Computed values

LAK on r2SCAN geometries gives an O atom (bonded to 3 Ga; 2.64 Å from the defect) at an O vacancy (charge +2; the missing O was bonded to 3 Ga; nearest metals Ga at 1.8 Å, Ga at 1.9 Å, Ga at 2.6 Å, Ga at 3.2 Å and Ga at 3.3 Å) in Ga-Zn-O in the amorphous phase (Ga:Zn at. ratio 5:1) (remark: such values missed their lab check; a learned potential made the glass; includes a lasting rearrangement of the glass) a quadrupole coupling C_Q of ¹⁷O of 5.36 MHz.
r2SCAN predicts that an O atom (bonded to 1 In, 1 Ga and 1 Zn; 3.34 Å from the defect) at an O vacancy holding one H (charge -1; as H on metal; the missing O was bonded to 1 In and 2 Ga; nearest metals Ga at 1.7 Å, In at 1.8 Å, Ga at 2.1 Å, Ga at 3.0 Å and Ga at 3.5 Å) in non-crystalline In–Ga–Zn oxide with [In]:[Ga]:[Zn] = 2:3:1 (remark: such values missed their lab check; a learned potential made the glass; the structure isn't a minimum in HSE06; metals trap two of the electrons, and in HSE06 such forms are almost never as stable as charge +1; includes a lasting rearrangement of the glass) has a quadrupole coupling C_Q of ¹⁷O of 4.74 MHz and a field-gradient asymmetry η of 0.72.